| Formula | Case | Functional | Remark | SAM formation energy per molecule vs the unfunctionalized surface and gas-phase precursor (negative if exothermic) [eV] | Area-normalised energy of reaction between the uncoated substrate and the vapour (negative when exothermic) [eV/nm²] | Work function of the unfunctionalized surface [eV] |
|---|---|---|---|---|---|---|
| clean silver (111) surface | ordered monolayer of the phosphonic acid C12H24F3O3P (R-PO(OH)2 → RPO3H* + ½ H2, R = 12,12,12-trifluorododecyl), 3.97 molecules per nm², 2 per cell | rev-vdW-DF2 | not checked against measurements | -2.09 | -8.3 | 4.80 |